Computed values

With r²SCAN, we obtain for MgWO$_4$·H$_2$O [P$\bar{1}$] a formation energy of -2.10 eV atom⁻¹.
With r²SCAN, we obtain for Zr3Pb2C2 [R-3m] a formation energy of -0.69 eV atom⁻¹.
Calculations on La$_3$ZnGaS$_7$ [P6$_3$] with r2SCAN+rVV10 yield a formation energy of -1.94 eV atom⁻¹.
With r²SCAN, we obtain for LaNi$_9$Ge$_2$ [I4$_1$/amd] a formation energy of -0.29 eV atom⁻¹.
Calculations on MgAs2O6 [C2/c] with HSE yield a formation energy of -1.62 eV atom⁻¹.
Calculations on LuGeSe3 [P21/c] with r2SCAN+D4 yield a formation energy of -1.07 eV atom⁻¹.
Calculations on InAsO4 [I-4] with HSE yield a formation energy of -1.39 eV atom⁻¹. Measurements on InAsO4 (phase not stated) find a formation enthalpy of -233.8 kcal/mol (298 K).
With r2SCAN+rVV10, we obtain for In23MoAs8Te24 [Cm] a formation energy of -0.35 eV atom⁻¹.